We ran r²SCAN+rVV10 with HSE06 band edges on C2/c ZnSiO3(100) on R-3m Ge4As2Te7(0001) and found that its valence offset (film less substrate) is -2.61 eV and its conduction offset (film less substrate) is 2.78 eV.